Calculated properties

formula	space group	system	functional	vibrational energy ħω of B in the fixed host (lowest of three modes) [meV]	vibrational energy ħω of B in the fixed host (middle of three modes) [meV]	vibrational energy ħω of B in the fixed host (highest of three modes) [meV]
niobium trialuminide	I4/mmm	B trapped at a vacancy of Nb, B coordinated by 4 Al and 1 Nb	r²SCAN	39	59	85